- Li₅TaO₅ (#12): DFT (r2SCAN) enthalpy of formation -2.5 eV per atom